crystal & space group & functional & mean atomic volume [Å^3/atom] \\
\hline
CaScReH6 & F-43m & DFT-r2SCAN & 9 \\
Li2 Pd1 Si1 & F$\bar{4}$3m & DFT-r2SCAN & 13 \\